Simulation summary

crystal	case	method	remark	log10 of the equilibrium fractional coverage by the intact molecule at 250 °C, ignoring reactions
non-crystalline HfO₂ with 6.7 surface OH groups per square nanometer	HfCl4 adsorbed on a full inhibitor layer of 1,2-ethanedithiol (bound by ethanedithiol + OH* → C2H5S2* + H2O; 3.3 per nm²), A = 1.19 nm², P = 10 Pa	transition-state theory on optB88-vdW//r²SCAN+rVV10	not checked against measurements; one patch of a glass that a learned potential made; with estimated vibrations	-2.6